First-principles data

## monoclinic HfO2 [P21/c], Nb on Hf's site next to interstitial H, net spin 0 μB at charge 0 and 1 μB at charge -1
HSE06 hybrid DFT results
remark: the host also self-traps holes; such energies were too low in their lab check
vertical PL energy, valence band hole captured by the defect at q = -1: 3.35 eV
vertical hole photoionization energy of the defect in charge state 0: 5.19 eV

## 2H-AlN, vacancy-Mg pair (V_Al–Mg_Al), total magnetic moment 2 μB for q = -2 and 1 μB for q = -3
r2SCAN meta-GGA results
remark: the pair isn't bound at some charges; such energies were too low in their lab check
vertical photoluminescence energy for electron capture at charge -2: 1.88 eV
vertical photoionization energy for electron emission from charge state -3: 3.02 eV
vertical PL energy, valence band hole captured by the defect at q = -3: 1.89 eV
vertical hole photoionization energy of the defect in charge state -2: 3.02 eV